Calculations on MgHg3 (space group Pm-3m) with r²SCAN yield an electronic density of states near the Fermi level (within about 0.2 eV) of 0.338 states/eV per atom and an average band velocity magnitude at E_F of 11.66 10⁵ m/s. With PBE, we obtain for MnFeCo3Pd3 (space group R-3m) an electronic density of states near the Fermi level (within about 0.2 eV) of 0.967 states/eV per atom, a spin polarization near the Fermi level of -54.68 % and a max. atomic spin moment m_s of 3.384 Bohr magnetons. With r²SCAN, we obtain for CuAu-type LiBi (external pressure of 4 GPa) (remark: doubtful) an electronic density of states near the Fermi level (within about 0.2 eV) of 0.283 states/eV per atom. Calculations on C11b NbSi2 (space group I4/mmm) ((001) biaxial strain, ε_∥ = +1%, ε_⊥ = 0) with LDA yield an electronic density of states near the Fermi level (within about 0.2 eV) of 0.323 states/eV per atom, an average band velocity magnitude at E_F of 6.602 10⁵ m/s, an elastic strain energy of 3.399 meV per atom and an average in-plane stress (tensile positive) of 4.081 GPa. With revTPSS, we obtain for RuPd2Co3Si3 (space group Amm2) an electronic density of states near the Fermi level (within about 0.2 eV) of 0.644 states/eV per atom, a spin polarization near the Fermi level of -30.54 % and a max. atomic spin moment m_s of 1.107 Bohr magnetons. With AM05, we obtain for Pd3Au3Sn2 (space group R-3m) (constrained to the Co3Au3Sn2 lattice) an electronic density of states near the Fermi level (within about 0.2 eV) of 0.343 states/eV per atom. Calculations on CaCo2Ge2 (space group I4/mmm) (constrained to the CaPd2Ge2 lattice) with PBEsol yield an electronic density of states near the Fermi level (within about 0.2 eV) of 0.667 states/eV per atom, a spin polarization near the Fermi level of 7.76 %, a max. atomic spin moment m_s of 0.536 Bohr magnetons, an isotropically averaged Drude plasma energy of 3.965 eV, a bare in-plane plasma frequency ω_p,ab of 4.048 eV and an intraband plasma frequency ω_p (E ∥ c) of 3.792 eV. Calculations on CoCuSi4 (space group R-3m) (+4.5% biaxial strain in the (0001) plane, other dimensions held) with BLYP yield an electronic density of states near the Fermi level (within about 0.2 eV) of 0.363 states/eV per atom, an elastic strain energy of 40.93 meV per atom and an average in-plane stress (tensile positive) of 8.799 GPa.